DFT results

When a full inhibitor layer of acetic acid (bound by AcOH + OH* → C2H3O2* + H2O) on model native oxide of Mo: a-MoO₃, 4.1 OH nm⁻² (1.46 nm² cell, 4.1 molecules per nm²) is calculated with rev-vdW-DF2//r2SCAN+rVV10 (remark: r2SCAN+rVV10 missed its lab check on layers' densities and losses; one patch of a glass that a learned potential made; the full layer is unfavourable at 200 °C and 100 Pa), the mean reaction energy, ΔE_rxn, per molecule is 0.20 eV and the ΔE_rxn for re-adsorbing the most weakly bound molecule is 0.58 eV.

When the reaction cyclo[C(C(C)(CH3))CHCC(C)CHCH]* + O* → cyclo[C(C(C)(CH2))CHCC(C)CHCH]* + OH* on Ru(10-11) is calculated with RPBE//rev-vdW-DF2 (remark: not checked against measurements), the ΔE of reaction with adsorbates at infinite separation is 0.94 eV.

We ran ωB97X-D3(BJ) on gaseous SiHClI2⁻ (doublet, anion of: chlorodiiodosilane) and found that its ZPE is 0.304 eV, its lowest vibrational frequency in the harmonic approximation is 62 cm-1 and its highest harmonic vibrational frequency is 2180 cm-1.

When perovskite BaZrO3 ((001) film at -2% biaxial strain, space group I4/mcm, pseudocubic axes a ≤ b) is calculated with PBEsol on r2SCAN+rVV10 geometries (remark: not checked against measurements), the average BEC of O along a is -2.96 e, the mean oxygen dynamical effective charge along the b axis is -2.96 e and the mean Born effective charge Z*cc of O is -2.91 e.